Calculated properties

Calculations on a free-standing (100) film of 6 cation layers cut from polar orthorhombic (Pca21) ZrO2 (polar axis c, with 3 H2O taken up on each face per 26 Å² cell) with r²SCAN+rVV10 (remark: not checked against measurements) yield a ΔE vs. bulk m-phase (P21/c) and free H2O at 0 K of -110.1 meV per cation and a relative energy of the parent bulk polymorph, referenced to bulk monoclinic P21/c of 34.8 meV per cation.
With LDA on r²SCAN+rVV10 geometries, we obtain for a free-standing (110) slab of monoclinic (P21/c) HfO2 with 8 cation layers (surface loading of 1 H2O for every 38 Å² of each face) (remark: not checked against measurements) a ΔE vs. bulk m-phase (P21/c) and free H2O at 0 K of 224.5 meV per cation.
Calculations on a free-standing (001) film of 4 cation layers cut from tetragonal (P42/nmc) Hf0.5Zr0.5O2 (indexed on a 3.6 × 3.6 × 5.2 Å cell, Hf and Zr in alternate planes, with 2 H2O taken up on each face per 26 Å² cell) with r²SCAN on r²SCAN+rVV10 geometries (remark: not checked against measurements; it may have no barrier to the lower form; only metastable) yield a ΔE vs. bulk m-phase (P21/c) and free H2O at 0 K of 105.1 meV per cation.